First-principles data

formula & symmetry & theory & result \\
\hline
Sc$_2$Ti$_3$O$_9$ (scandium titanium oxide) & #63 & DFT (r2SCAN) & formation energy from the elements -3.50 eV/atom \\
AlAs$_2$GeLiSi$_6$ & #156 & DFT (r2SCAN) & volume 21.1 Å³/atom \\
PbBiTe2 & R-3m & r2SCAN+rVV10 & magnetic moment per atom 0.00 μB/atom \\
Hf$_2$Ni$_2$GaSb (hafnium nickel gallium antimonide) & #122 & DFT (r2SCAN) & bulk modulus 143 GPa \\
Ru3In2Sb5 & I4/mmm & r2SCAN+rVV10 & magnetic moment per atom 0.00 μB/atom \\
β-O$_5$V$_2$ & - & a thermal average over PBEsol's bands (fitted to HSE06's) & hole conductivity effective mass (HSE06 bands) 3.765 m_e \\
Be$_3$MgN$_4$Si & #84 & hybrid DFT (HSE06) & volume 8.1 Å³/atom \\
BaFe2O4 & P21/c & r2SCAN+U & magnetic moment per atom 0.00 μB/atom \\